Calculated properties

## Zn in the Σ = 5 (210) symmetric tilt boundary of fcc Ir, tilt axis [001], replacing Ir, 3.03 solute atoms per nm²
r²SCAN results
shortest Zn-Ir distance: 2.41 Å
Bader charge of the Zn solute: 0.60 e
expansion normal to the boundary, relative to the clean one: -0.07 Å